Computed values

a-SiO$_{2}$ with a surface OH coverage of 4.1 per nm², reaction OH* + OctPO3H2 → C8H18O3P* + H2O (OctPO3H2 = octylphosphonic acid), 2.90 nm² cell
functional: HSE06-D3(BJ)//r²SCAN+rVV10
remark: r2SCAN+rVV10 missed its lab check on barriers; one patch of a glass that a learned potential made; the slab has a lower form
activation barrier from the adsorbed state: 1.13 eV
transition-state energy referenced to the reactants at infinite separation: -0.79 eV

otherwise H-covered Si(001)-2×1, reaction SiH3CH3(g) → SiH3* + CH3* (dissociative adsorption) at the two atoms of one dimer (bare Si and bare Si), 2.36 nm² cell
functional: rev-vdW-DF2//r²SCAN+rVV10
remark: r2SCAN+rVV10 missed its lab check on barriers
activation energy from the adsorbed state: 1.28 eV
apparent barrier referenced to separated reactants: 0.82 eV
reverse activation energy: 3.00 eV
maximum uphill energy along the reaction pathway, from any state to any later one: 1.28 eV